Computed values

[B3LYP-D4/C-PCM] transition state in the aqueous cleavage of the Ga-O bond of [Ga(OH)3-OSi(OH)3]⁻ (a cluster model of a silicate of Ga) by acid hydrolysis with H3O⁺, 3 further explicit waters, etchant at 1 mol/L, hydrolysis; at this point: Ga-O breaks: distance between the central Ga and the leaving O = 2.907 Å, abs(ν_imag) = 156 cm-1
[B3LYP-D4/C-PCM] intermediate in the aqueous cleavage of the Ga-O bond of Ga(OH)2(H2O)-OZn(OH)(H2O)2 (a cluster model of an oxide of In, Ga, Zn or Sn, such as IGZO or ITO) by HF with H3O⁺, 3 further explicit waters, etchant at 1 mol/L, its parts already together, a path on which the metal first binds the new group; at this point: with the bond whole and a new group other than water on the metal: distance between the central Ga and the leaving O = 1.860 Å, gallium–fluorine distance in the new bond = 1.850 Å, angle between the newly formed bond and the leaving-group bond = 105 deg
[B3LYP-D4/C-PCM] first intermediate in the aqueous cleavage of the Ga-O bond of Ga(OH)2(H2O)-OGa(OH)2(H2O) (a cluster model of Ga2O3) by oxalic acid, 3 further explicit waters, etchant at 1 mol/L, a path on which the metal first binds the new group; at this point: with the bond whole and a new group other than water on the metal: distance between the central Ga and the leaving O = 1.939 Å
[ωB97X-D3(BJ)] gaseous GaOCl, name: chlorooxogallium: internuclear separation R(Ga–O) = 1.641 Å, internuclear separation R(Ga–Cl) = 2.075 Å, angle subtended at Ga by Cl and O = 180 deg
[PBE0-D3(BJ)] gaseous Ga(acac), acac: acetylacetonato: distance from the central Ga to the ligand O atom = 2.034 Å, intrinsic atomic orbital charge on the central Ga = 0.42 e, QTAIM charge on the central Ga = 0.74 e
[B3LYP-D4/C-PCM] second intermediate in the aqueous cleavage of the Ga-O bond of Ga(OH)2(H2O)-OSn(OH)3 (a cluster model of an oxide of In, Ga, Zn or Sn, such as IGZO or ITO) by oxalic acid, 3 further explicit waters, etchant at 1 mol/L, a path on which the metal first binds the new group; at this point: with the bond whole and a new group other than water on the metal: distance between the central Ga and the leaving O = 1.925 Å
[B3LYP-D4/C-PCM] the third transition state in the aqueous cleavage of the Ga-O bond of [Ga(OH)3-OSi(OH)3]⁻ (a cluster model of a silicate of Ga) by HF with H3O⁺, 3 further explicit waters, etchant at 1 mol/L, its parts already together, a path on which the metal first binds the new group; at this point: Ga-O breaks: distance between the central Ga and the leaving O = 2.669 Å, abs(ν_imag) = 76 cm-1
[ωB97X-D3(BJ)] gaseous Ga(OH2), name: aquagallium: internuclear separation R(Ga–O) = 2.458 Å
[B3LYP-D4/C-PCM] first transition state in the aqueous cleavage of the Ga-O bond of Ga(OH)2(H2O)-OGa(OH)2(H2O) (a cluster model of Ga2O3) by acetic acid, 3 further explicit waters, etchant at 1 mol/L, a path on which the metal first binds the new group; at this point: Ga-O forms and H transfer: distance between the central Ga and the leaving O = 1.905 Å, abs(ν_imag) = 64 cm-1, forming Ga–O bond distance = 2.790 Å, entering group–reaction centre–leaving group angle = 69 deg
[B3LYP-D4/C-PCM] aqueous Ga(OH)2(H2O)-OZn(OH)(H2O)2, before any attack on the bond shown by the dash, its lowest tautomer has a proton moved: distance between the central Ga and the leaving O = 1.907 Å
[B3LYP-D4/C-PCM] the second transition state in the aqueous cleavage of the Ga-O bond of Ga(OH)2(H2O)-OGa(OH)2(H2O) (a cluster model of Ga2O3) by HCl, 3 further explicit waters, etchant at 1 mol/L, its parts already together, a path on which the metal first binds the new group; at this point: Ga-O breaks: distance between the central Ga and the leaving O = 2.685 Å, abs(ν_imag) = 91 cm-1
[B3LYP-D4/C-PCM] first transition state in the aqueous cleavage of the Ga-O bond of [Ga(OH)3-OSi(OH)3]⁻ (a cluster model of a silicate of Ga) by HF2⁻, 3 further explicit waters, etchant at 1 mol/L, a path on which the metal first binds the new group; at this point: Ga-F forms and H transfer (remark: continuum solvation is poor at so high a charge): distance between the central Ga and the leaving O = 1.846 Å, abs(ν_imag) = 63 cm-1, forming Ga–F bond distance = 2.907 Å, entering group–reaction centre–leaving group angle = 83 deg
[B3LYP-D4/C-PCM] transition state 1 of the Ga(OH)2(H2O)-OGa(OH)2(H2O) + H2PO4⁻ reaction in water (Ga–O scission, cluster model of Ga2O3), 3 further explicit waters, etchant at 1 mol/L, a path on which the metal first binds the new group; at this point: Ga-O forms: distance between the central Ga and the leaving O = 1.891 Å, abs(ν_imag) = 75 cm-1, forming Ga–O bond distance = 2.718 Å, entering group–reaction centre–leaving group angle = 65 deg
[PBE0-D3(BJ)] gaseous Ga(OMe)3: distance from the central Ga to the ligand O atom = 1.760 Å, intrinsic atomic orbital charge on the central Ga = 1.27 e, QTAIM charge on the central Ga = 1.88 e
[ωB97X-D3(BJ)] gaseous GaOI, name: iodooxogallium: internuclear separation R(Ga–O) = 1.643 Å, internuclear separation R(Ga–I) = 2.393 Å, angle subtended at Ga by I and O = 180 deg
[B3LYP-D4/C-PCM] the first transition state in the aqueous cleavage of the Ga-O bond of Ga(OH)2(H2O)-OGa(OH)2(H2O) (a cluster model of Ga2O3) by HCl, 3 further explicit waters, etchant at 1 mol/L, its parts already together, a path on which the metal first binds the new group; at this point: Ga-Cl forms: distance between the central Ga and the leaving O = 1.889 Å, abs(ν_imag) = 64 cm-1, forming Ga–Cl bond distance = 3.166 Å, entering group–reaction centre–leaving group angle = 68 deg
[B3LYP-D4/C-PCM] water-solvated Ga(OH)2(H2O)-OSi(OH)3, before any attack on the bond shown by the dash: distance between the central Ga and the leaving O = 1.839 Å
[B3LYP-D4/C-PCM] first transition state in the aqueous cleavage of the Ga-O bond of [Ga(OH)3-OSi(OH)3]⁻ (a cluster model of a silicate of Ga) by H2O2 (keeping its O-O bond), 3 further explicit waters, etchant at 1 mol/L, a path on which the metal first binds the new group; at this point: Ga-O forms and H transfer: distance between the central Ga and the leaving O = 1.836 Å, abs(ν_imag) = 63 cm-1, forming Ga–O bond distance = 3.024 Å, entering group–reaction centre–leaving group angle = 85 deg
[B3LYP-D4/C-PCM] third intermediate in the aqueous cleavage of the Ga-O bond of Ga(OH)2(H2O)-OGa(OH)2(H2O) (a cluster model of Ga2O3) by HO2⁻ (keeping its O-O bond), 3 further explicit waters, etchant at 1 mol/L, a path on which the metal first binds the new group; at this point: with the bond whole and a new group other than water on the metal: distance between the central Ga and the leaving O = 1.902 Å
[B3LYP-D4/C-PCM] the intermediate in the aqueous cleavage of the Ga-O bond of Ga(OH)2(H2O)-OSn(OH)3 (a cluster model of an oxide of In, Ga, Zn or Sn, such as IGZO or ITO) by H2O2 (keeping its O-O bond), 3 further explicit waters, etchant at 1 mol/L, a path on which the metal first binds the new group; at this point: with the bond whole and a new group other than water on the metal: distance between the central Ga and the leaving O = 1.915 Å
[ωB97X-D3(BJ)] gaseous Ga(OAc)⁺, doublet, cation of: (acetato)gallium: center–ligand internuclear distance R(Ga–O) = 1.939 Å, O-Ga-O bond angle = 68 deg
[ωB97X-D3(BJ)] gaseous GaOF⁺, doublet, cation of: fluorooxogallium: internuclear separation R(Ga–O) = 1.749 Å, internuclear separation R(Ga–F) = 1.667 Å, angle subtended at Ga by F and O = 180 deg
[B3LYP-D4/C-PCM] first transition state in the aqueous cleavage of the Ga-O bond of Ga(OH)2(H2O)-OZn(OH)(H2O)2 (a cluster model of an oxide of In, Ga, Zn or Sn, such as IGZO or ITO) by HCl, 3 further explicit waters, etchant at 1 mol/L, its parts already together, a path on which the metal first binds the new group; at this point: Ga-Cl forms: distance between the central Ga and the leaving O = 1.905 Å, abs(ν_imag) = 42 cm-1, forming Ga–Cl bond distance = 3.332 Å, entering group–reaction centre–leaving group angle = 167 deg
[ωB97X-D3(BJ)] reaction of Ga(CH3)3 with HCOOH to form Ga(HCOO)(CH3)2 and CH4 in the gas phase: r_Ga–O (new bond in product 1) = 2.05 Å, MBO of the newly formed Ga–O bond in product 1 = 0.98, net atomic charge of Ga in the first product by Hirshfeld partitioning = 0.54 e, H-C bond length in the second product (bond formed by the reaction) = 1.10 Å, H–C Mayer bond order in the second product (new bond) = 1.00